WAl12 (Im-3): theory against experiment

Lattice constant a. Calculations give 7.538 Å with r²SCAN, 7.585 Å with GGA-PBE and 7.54 Å with GGA-PBEsol. Measurements give 7.58 Å (WAl12 type).

Density. Calculations give 3.863 g/cm³ with GGA-PBE, 3.933 g/cm³ with GGA-PBEsol, 3.93 g/cm³ with r²SCAN and 3.96 g/cm³ with revTPSS. Measurements give 3.88 g/cm³ (cubic) and 3.869 g/cm³ (X-ray).